{"compound": "Mo(C2H5)F4/Mo(110)", "method": "rev-vdW-DF2", "remark": "some starts fell apart, so it may be short-lived", "Mo-H bond length of the adsorbed species [Å]": 2.10, "C–C bond length in the adsorbate [Å]": 1.53, "r_max(Mo–F), adsorbate-internal bonds [Å]": 2.09}